- orthorhombic CoIr3 (Pmmm, #47): r2SCAN d ln M/d ln V 1.51, bulk modulus B 318 GPa